Computed values

AlCu6Co(11-20) surface [No. 166], slab thickness = 8.0 Å / DFT (PBEsol) / surface formation energy 1.7 J/m2
In7P3As4 [No. 146] / hybrid DFT (HSE06) / calculated maximum bandgap in the neighbourhood of the Fermi energy 0.786 eV / calculated energy gap between occupied and unoccupied states 0.786 eV